Calculated properties

Compound & Symmetry & Functional & Unscreened plasma frequency [eV] & rms band velocity at the Fermi level [×10⁵ m/s] & λ × ρ$_{0}$ [×10⁻¹⁶ Ω m²] & Minimum plasma frequency [eV] & Maximum plasma energy ħω_p [eV] & ρ × λ (best axis) [×10⁻¹⁶ Ω m²] \\
\hline
SnTi$_{4}$C$_{2}$Sb & P-6m2, #187 & r2SCAN & 4.44 & 4.65 & 12.0 & 2.57 & 5.12 & 9.06 \\